Task: estimate the r2SCAN and HSE06 result for spinel cadmium thiochromite.
Answer: static permittivity 10
Measurements on it find a static permittivity of 9.79 (spinel, 300 K).